Calculated properties

V₂As₂P (#12) | PBE | a: 12.89 Å | lattice constant b: 3.138 Å | lattice constant c: 9.596 Å | interaxial angle β in the conventional cell: 125.0 °
HfZrSi₂O₈ (#82), uniaxial strain ∥ [001]: -1% | PBEsol | a: 4.739 Å | lattice constant c: 10.33 Å | crystal density: 6.496 g/cc | average distance from each atom to its closest neighbor: 1.738 Å | shortest Si–neighbor distance in the first coordination shell: 1.658 Å | first-shell Si bond distance (max.): 1.658 Å
ScAlN₂ (#123) | PBEsol | a: 3.037 Å | lattice constant c: 4.315 Å | crystal density: 4.171 g/cc | average distance from each atom to its closest neighbor: 2.147 Å | shortest Al–neighbor distance in the first coordination shell: 2.147 Å | first-shell Al bond distance (max.): 2.157 Å
Pb3Cd3S2Se4 (P4mm), -0.8% biaxial strain in the (110) plane | r2SCAN | a: 4.193 Å | lattice constant c: 17.25 Å | crystal density: 7.328 g/cc | average distance from each atom to its closest neighbor: 2.766 Å | shortest Pb–neighbor distance in the first coordination shell: 2.808 Å | ε⊥ (normal to the (110) plane): 0.306 %